DFT results

Crystal & Symmetry & Method & Remark & Result \\
\hline
MgAu$_{2}$(SO$_{4}$)$_{4}$ & Fdd2, No. 43 & r2SCAN & - & m$_{h}$* along a 8.2 m₀; m$_{h}$* along c 13 m₀; hole effective mass along the b axis 25 m₀ \\
ScCo$_{6}$P$_{4}$ & P-6m2, No. 187 & r2SCAN & metallic, and in good metals electrons carry most of the heat & K/μ 1.95; longitudinal acoustic velocity 7.22 km s⁻¹; transverse acoustic velocity 3.99 km s⁻¹; average speed of sound 4.44 km s⁻¹; Θ$_{D}$ 590 K; minimal lattice thermal conductivity (k$_{min}$) 1.7 W/mK \\